According to DFT (r2SCAN), an O atom (bonded to 3 In and 1 Ga; 3.75 Å from the defect) at interstitial H (charge -1; as a hydroxyl; nearest metals Zn at 2.4 Å, Ga at 2.4 Å, Zn at 2.7 Å, In at 3.1 Å and In at 3.3 Å) in non-crystalline InGaZnO4 (remark: such values missed their lab check; a learned potential made the glass; metals trap two of the electrons, and in HSE06 such forms are almost never as stable as charge +1; includes a lasting rearrangement of the glass) has a ¹⁷O quadrupole coupling constant (C_Q) of 4.33 MHz and a quadrupole asymmetry parameter η of 0.57.